- InScN<sub>2</sub> (space group Cm): PET-MAD-S 1.6+D3(BJ) (machine-learned potential) bulk modulus B 200 GPa